Computed values

- cementite-type Pd3P, partner: Cu(001): r2SCAN meta-GGA work of adhesion at the interface with Cu(001) calculated with the r2SCAN functional 2.33 J m⁻², wetting ratio Wad/2γ with Cu(001) (r²SCAN) 0.67, γ_int with Cu(001) (r2SCAN) 0.78 J m⁻²
- cubic Ni6TiSi in Fm-3m, partner: Cu(001): r2SCAN meta-GGA work of adhesion at the interface with Cu(001) calculated with the r2SCAN functional 4.29 J m⁻², wetting ratio Wad/2γ with Cu(001) (r²SCAN) 1.23
- Co2BeSi in Fm-3m, partner: Cu(001), face: (1 0 0): r2SCAN meta-GGA work of adhesion at the interface with Cu(001) calculated with the r2SCAN functional 3.72 J m⁻²
- tetragonal Al2Ir3Ti in P4/mmm: r2SCAN meta-GGA work of adhesion at the interface with Cu(001) calculated with the r2SCAN functional 3.05 J m⁻², γ_int with Cu(001) (r2SCAN) 0.77 J m⁻², wetting ratio Wad/2γ with Cu(001) (r²SCAN) 0.87